First-principles data

We ran DFT-PBEsol on Na2CdBr4 [Cmmm, no. 65] (-0.75% uniaxial strain along [001]) (remark: doubtful) and found that its mh* (harmonic average over directions) is 1.707 m0.